## aminated monoclinic HfO2(001), with 3.8 bridging NH2 and 3.8 bridging OH per nm², Hf atom (bonded to 4 N, and to O and N of the surface) of intact adsorbed Hf(NMe2)4, coverage 0.95 per nm²
r2SCAN ΔSCF on r2SCAN+rVV10 geometries results
remark: its lab check passed, but had no case like this; the surface is metastable, as it has a lower form; at best metastable, as a reacted form is lower; less sure for a transition metal in a compound
Hf 4f7/2 CLS relative to the substrate component: -0.90 eV
Hf 4f7/2 initial-state shift vs. the substrate line: -0.86 eV
final-state contribution to the Hf 4f7/2 core-level shift relative to the substrate peak: -0.04 eV